Computed values

Compound, Space group, Case, Theory, Result
InGaSe2, -, "sheet, two layers, turned 180°, Se over Ga", PBE+D3(BJ), cell parameter a 3.892 Å; mean nearest-neighbour distance 2.571 Å; distance between the outermost atomic planes 13.33 Å; vertical separation of the two layer centers 8.211 Å
InGaS2, -, "sheet, two layers, parallel, S over S", PBE+D3(BJ), cell parameter a 3.718 Å; mean nearest-neighbour distance 2.442 Å; distance between the outermost atomic planes 13.51 Å; vertical separation of the two layer centers 8.561 Å
Sn4S4Se3Te, P3m1, -, PBE+D3(BJ), cell parameter a 3.766 Å; unit-cell parameter c 23.92 Å; ρ 5.468 g/cm^3; mean nearest-neighbour distance 2.669 Å; average distance from Sn to its 6 nearest neighbors 2.686 Å
HfTiN2, C2/m, -, r2SCAN, cell parameter a 10.28 Å; unit-cell edge length b 3.107 Å; unit-cell parameter c 5.411 Å; ρ 9.922 g/cm^3; mean nearest-neighbour distance 2.152 Å; angle β between the conventional lattice vectors a and c 99.97 degrees